Calculations on Sc2NiAl [Pmm2, No. 25] with r²SCAN yield a density of states within about 0.2 eV of the Fermi energy of 0.454 states/eV per atom and a ⟨vF⟩ of 3.899 10⁵ m/s.
Calculations on Ni5Al3 [Cmmm, No. 65] (+3% biaxial strain in the (010) plane, other dimensions held) with WC yield a density of states within about 0.2 eV of the Fermi energy of 0.505 states/eV per atom.
With r²SCAN+rVV10, we obtain for Ge9C [R3m, No. 160] (+1.6% uniaxial strain along [0001], other dimensions held) a density of states within about 0.2 eV of the Fermi energy of 0.065 states/eV per atom, an E_strained − E_unstrained of 3.055 meV/atom and a tension-positive uniaxial stress of 2.926 GPa.
With r²SCAN-L, we obtain for PtGe2 [Pnnm, No. 58] a density of states within about 0.2 eV of the Fermi energy of 0.381 states/eV per atom.
With vdW-DF3-opt1, we obtain for Sn3Ge4C [P3m1, No. 156] a density of states within about 0.2 eV of the Fermi energy of 0.119 states/eV per atom.
Calculations on YAsTe [P4/nmm] (at 3 GPa) with LDA yield a density of states within about 0.2 eV of the Fermi energy of 0.344 states/eV per atom.
Calculations on Sr2NiCuAs2 [P-6m2, No. 187] (on the lattice of Sr2NiCuP2) with HISS yield a density of states within about 0.2 eV of the Fermi energy of 0.165 states/eV per atom.
With HSE, we obtain for CaLa2Zn [P4/mmm, No. 123] (+1.6% biaxial strain in the (100) plane) a density of states within about 0.2 eV of the Fermi energy of 0.687 states/eV per atom, a ⟨vF⟩ of 3.061 10⁵ m/s, an E_strained − E_unstrained of 2.855 meV/atom and a half-trace of the in-plane stress tensor (compression negative) of 0.756 GPa.
Calculations on V5Mo2 [I4/mmm] (at 10 GPa) with HSE03 yield a density of states within about 0.2 eV of the Fermi energy of 0.952 states/eV per atom.
With WC, we obtain for ZrTaV4 [F-43m, No. 216] a density of states within about 0.2 eV of the Fermi energy of 1.733 states/eV per atom.
Calculations on YZnNiSn2 [I-4m2, No. 119] (on the lattice of YZnNiGe2) with r²SCAN+rVV10 yield a density of states within about 0.2 eV of the Fermi energy of 0.196 states/eV per atom.
Calculations on InAg2Bi [Pmmn] with GGA-PBEsol yield a density of states within about 0.2 eV of the Fermi energy of 0.361 states/eV per atom.
Calculations on TaNb2Si6 [C222] with r²SCAN yield a density of states within about 0.2 eV of the Fermi energy of 0.344 states/eV per atom.
With GGA-PBEsol, we obtain for PdPt5Ag2 [Immm, No. 71] (+1.6% uniaxial strain along [001]) a density of states within about 0.2 eV of the Fermi energy of 0.949 states/eV per atom, an E_strained − E_unstrained of 1.963 meV/atom and a tension-positive uniaxial stress of 2.546 GPa.
With r²SCAN, we obtain for Zr2Cu4ZnAl [P-3m1, No. 164] a density of states within about 0.2 eV of the Fermi energy of 0.377 states/eV per atom.
Calculations on ScPtP [P-6m2, No. 187] with r²SCAN+SOC yield a density of states within about 0.2 eV of the Fermi energy of 0.378 states/eV per atom and a ⟨vF⟩ of 5.385 10⁵ m/s.
Calculations on NbRh2Cu [P4/mmm, No. 123] with LDA (VWN) yield a density of states within about 0.2 eV of the Fermi energy of 0.244 states/eV per atom and a ⟨vF⟩ of 4.876 10⁵ m/s.
Calculations on LaPtZn [P-6m2, No. 187] with r²SCAN yield a density of states within about 0.2 eV of the Fermi energy of 0.623 states/eV per atom and a ⟨vF⟩ of 4.909 10⁵ m/s.
Calculations on ScIrGa2 [Cmcm, No. 63] (at 1.5 GPa) with HSE yield a density of states within about 0.2 eV of the Fermi energy of 0.457 states/eV per atom.
Calculations on InHfZn [I4mm, No. 107] with r²SCAN+rVV10 yield a density of states within about 0.2 eV of the Fermi energy of 0.463 states/eV per atom, a ⟨vF⟩ of 5.786 10⁵ m/s, an orientationally averaged unscreened plasma frequency of 5.110 eV, a bare in-plane plasma frequency ωp,ab of 5.802 eV, a free-carrier plasma energy in the c direction of 3.319 eV and an orientation-averaged ρλ product of 12.94 10⁻¹⁶ Ω m².
Calculations on Hf2CN [P63/mmc, No. 194] with HSE yield a density of states within about 0.2 eV of the Fermi energy of 0.279 states/eV per atom.
With r²SCAN+SOC, we obtain for Sr2PdIn3 [Cm] a density of states within about 0.2 eV of the Fermi energy of 0.335 states/eV per atom.
With r²SCAN, we obtain for AgLaSn [I4/mmm] (remark: doubtful: the average over energy may be far from the value at the Fermi level itself, and can even change the other way) a density of states within about 0.2 eV of the Fermi energy of 0.990 states/eV per atom.
Calculations on MnTlAl2 [I4/mmm, No. 139] with r²SCAN (remark: not the ground state) yield a density of states within about 0.2 eV of the Fermi energy of 0.474 states/eV per atom, a ⟨vF⟩ of 7.745 10⁵ m/s, a spin polarization P close to the Fermi level of -22.86 % and a largest local magnetic moment (spin contribution) of 3.844 μ_B.
With r²SCAN, we obtain for ZrNiGeSi [Pmn21, No. 31] a density of states within about 0.2 eV of the Fermi energy of 0.258 states/eV per atom.
With r²SCAN, we obtain for Pt3Cu [Cmmm, No. 65] a density of states within about 0.2 eV of the Fermi energy of 0.789 states/eV per atom, an orientationally averaged unscreened plasma frequency of 7.494 eV and an orientation-averaged ρλ product of 6.024 10⁻¹⁶ Ω m².
With LDA, we obtain for ordered PtS0.5Se1.5 [Cm, No. 8] (at 6 GPa) a density of states within about 0.2 eV of the Fermi energy of 0.226 states/eV per atom.
Calculations on MgAuZn2Se4 [I-42m] (+2.4% biaxial strain in the (001) plane) with rMGGAC yield a density of states within about 0.2 eV of the Fermi energy of 0.715 states/eV per atom.
Calculations on YPt2Cu [P4/mmm, No. 123] (on the lattice of YPt2Pd) with GGA-PBEsol yield a density of states within about 0.2 eV of the Fermi energy of 0.196 states/eV per atom, a ⟨vF⟩ of 6.795 10⁵ m/s, an orientationally averaged unscreened plasma frequency of 4.016 eV, a bare in-plane plasma frequency ωp,ab of 3.884 eV, a free-carrier plasma energy in the c direction of 4.268 eV and an orientation-averaged ρλ product of 23.26 10⁻¹⁶ Ω m².
Calculations on Hf2AlN [R-3m, No. 166] with HSE yield a density of states within about 0.2 eV of the Fermi energy of 0.292 states/eV per atom, a ⟨vF⟩ of 6.283 10⁵ m/s, a VRH shear modulus G of 99.03 GPa, an E_VRH of 246.3 GPa, an elastic modulus C11 of 317.0 GPa and an elastic modulus C12 of 65.94 GPa.
Calculations on Li2Al [Cmmm] with r²SCAN yield a density of states within about 0.2 eV of the Fermi energy of 0.259 states/eV per atom.
With r²SCAN+SOC, we obtain for RuO2 [P42/mnm] a density of states within about 0.2 eV of the Fermi energy of 0.508 states/eV per atom.